1. clean tungsten (110) surface, ordered monolayer of the carboxylic acid C11H5F17O2 (R-COOH → RCOO* + ½ H2, R = 1H,1H,2H,2H-perfluorodecyl), 2.83 × 10¹⁴ molecules/cm², 1 per cell: r2SCAN+rVV10 on rev-vdW-DF2 geometries (remark: not checked against measurements) reaction energy per molecule relative to the uncoated surface and gas-phase molecules (negative = favorable) -3.02 eV, Φ_bare 5.03 eV
2. clean ruthenium (0001) surface, ordered monolayer of the phosphonic acid C6H7O3P (R-PO(OH)2 → RPO3H* + ½ H2, R = phenyl), 3.97 × 10¹⁴ molecules/cm², 2 per cell: r2SCAN+rVV10 on rev-vdW-DF2 geometries (remark: not checked against measurements) reaction energy per molecule relative to the uncoated surface and gas-phase molecules (negative = favorable) -2.76 eV, Φ_bare 5.17 eV
3. bare (-111)-oriented monoclinic ZrO2 surface, ordered monolayer of the thiol C2H6S (R-SH → RS* + H*, R = ethyl, H* on a surface anion), 2.25 × 10¹⁴ molecules/cm², 1 per cell: BEEF-vdW on rev-vdW-DF2 geometries (remark: not checked against measurements) reaction energy per molecule relative to the uncoated surface and gas-phase molecules (negative = favorable) -1.04 eV
4. clean copper (100) surface, ordered monolayer of the phosphonic acid C4H11O3P (R-PO(OH)2 → RPO3* + H2, R = butyl), 5.26 × 10¹⁴ molecules/cm², 2 per cell: rev-vdW-DF2 (remark: not checked against measurements) reaction energy per molecule relative to the uncoated surface and gas-phase molecules (negative = favorable) -0.57 eV, reaction energy per unit area relative to the uncoated surface and gas-phase molecules (negative = favorable) -3.0 eV/nm², Φ_bare 4.81 eV
5. unmodified TiN (100) surface, ordered monolayer of the amine C6H7N (R-NH2 → RNH2*, R = phenyl), 3.2 × 10¹⁴ molecules/cm², 2 per cell: r2SCAN+rVV10 on rev-vdW-DF2 geometries (remark: not checked against measurements) reaction energy per molecule relative to the uncoated surface and gas-phase molecules (negative = favorable) -1.33 eV, Φ_bare 2.79 eV
6. bare monoclinic WO3(001), ordered monolayer of the phosphonic acid C12H27O3P (R-PO(OH)2 → RPO3H* + H*, R = dodecyl, H* on a surface anion), 3.69 molecules per nm², 2 per cell: rev-vdW-DF2 (remark: not checked against measurements; protons moved, so the layer isn't quite the equation's product) reaction energy per molecule relative to the uncoated surface and gas-phase molecules (negative = favorable) -2.80 eV, reaction energy per unit area relative to the uncoated surface and gas-phase molecules (negative = favorable) -10.3 eV/nm²
7. hydroxylated (0001) surface of α-quartz SiO2 (geminal silanols, 9.7 OH/nm²), ordered monolayer of the silanetriol C6H7F9O3Si (O-H* + R-Si(OH)3 → O-Si(OH)2R* + H2O, R = 1H,1H,2H,2H-perfluorohexyl), 2.44 × 10¹⁴ molecules/cm², 1 per cell: rev-vdW-DF2 (remark: not checked against measurements; the silanes aren't cross-linked) reaction energy per molecule relative to the uncoated surface and gas-phase molecules (negative = favorable) -0.86 eV, reaction energy per unit area relative to the uncoated surface and gas-phase molecules (negative = favorable) -2.1 eV/nm²
8. pristine (0001) face of the α polymorph of Al2O3, ordered monolayer of C6H6O (R-OH → RO* + H*, R = phenyl, H* on a surface anion), 2.56 × 10¹⁴ molecules/cm², 1 per cell: rev-vdW-DF2 (remark: not checked against measurements) reaction energy per molecule relative to the uncoated surface and gas-phase molecules (negative = favorable) -2.21 eV, reaction energy per unit area relative to the uncoated surface and gas-phase molecules (negative = favorable) -5.6 eV/nm²
9. bare monoclinic HfO2(001), ordered monolayer of the thiol C6H6S (R-SH → RS* + H*, R = phenyl, H* on a surface anion), 3.79 molecules per nm², 2 per cell: r2SCAN+rVV10 on rev-vdW-DF2 geometries (remark: not checked against measurements) reaction energy per molecule relative to the uncoated surface and gas-phase molecules (negative = favorable) -1.95 eV
10. clean tantalum (110) surface, ordered monolayer of the thiol C12H26S (R-SH → RS* + ½ H2, R = dodecyl), 5.21 × 10¹⁴ molecules/cm², 2 per cell: r2SCAN+rVV10 on rev-vdW-DF2 geometries (remark: not checked against measurements) reaction energy per molecule relative to the uncoated surface and gas-phase molecules (negative = favorable) -3.79 eV, Φ_bare 5.02 eV
11. bare Mo(110), ordered monolayer of the phosphonic acid C12H24F3O3P (R-PO(OH)2 → RPO3H* + ½ H2, R = 12,12,12-trifluorododecyl), 4.77 molecules per nm², 1 per cell: BEEF-vdW on rev-vdW-DF2 geometries (remark: not checked against measurements) reaction energy per molecule relative to the uncoated surface and gas-phase molecules (negative = favorable) -3.06 eV, Φ_bare 4.79 eV
12. pristine (101) face of TiO2 in the anatase structure, ordered monolayer of the phosphonic acid C12H11O3P (R-PO(OH)2 → RPO3H* + H*, R = biphenyl-4-yl, H* on a surface anion), 3.45 × 10¹⁴ molecules/cm², 2 per cell: r2SCAN+rVV10 on rev-vdW-DF2 geometries (remark: not checked against measurements) reaction energy per molecule relative to the uncoated surface and gas-phase molecules (negative = favorable) -3.03 eV
13. Si(100)-(2×1), with one H on each dimer atom, ordered monolayer of the alkene C8H7F9 (Si-H* + R-CH=CH2 → Si-CH2CH2R*, R = 1H,1H,2H,2H-perfluorohexyl), 2.26 molecules per nm², 2 per cell: BEEF-vdW on rev-vdW-DF2 geometries (remark: not checked against measurements) reaction energy per molecule relative to the uncoated surface and gas-phase molecules (negative = favorable) -1.74 eV
14. unmodified Cu2O (111) surface, ordered monolayer of the carboxylic acid C19H38O2 (R-COOH → RCOO* + H*, R = octadecyl, H* on a surface anion), 4.84 × 10¹⁴ molecules/cm², 3 per cell: r2SCAN+rVV10 on rev-vdW-DF2 geometries (remark: not checked against measurements; a non-stoichiometric surface may be more stable; not every molecule is bonded to the surface; protons moved, so the layer isn't quite the equation's product; includes a rearrangement of the surface) reaction energy per molecule relative to the uncoated surface and gas-phase molecules (negative = favorable) -2.89 eV
15. clean silver (111) surface, ordered monolayer of the thiol C6H6S (R-SH → RS* + ½ H2, R = phenyl), 3.97 × 10¹⁴ molecules/cm², 2 per cell: optB88-vdW on rev-vdW-DF2 geometries (remark: not checked against measurements; without the metal adatoms that real thiolates bind) reaction energy per molecule relative to the uncoated surface and gas-phase molecules (negative = favorable) -1.12 eV
16. bare rutile SnO2(110), ordered monolayer of the thiol C8H18S (R-SH → RS* + H*, R = octyl, H* on a surface anion), 3.11 molecules per nm², 2 per cell: optB88-vdW on rev-vdW-DF2 geometries (remark: not checked against measurements; sensitive to the slab's thickness) reaction energy per molecule relative to the uncoated surface and gas-phase molecules (negative = favorable) -2.71 eV